Calculated properties

| crystal | symmetry | functional | result | experimental value |
|---|---|---|---|---|
| Ag3AuTe2 | I4132 | DFT (r2SCAN) | electronic permittivity by r2SCAN 16.81 | - |
| hexagonal GaP (10$\bar{1}$3) surface | - | r2SCAN+rVV10 | surface energy 1.16 J/m2 | GaP (F-43m): surface energy = 2.6 J/m² (single crystal, (100) face, indentation bend fracture) |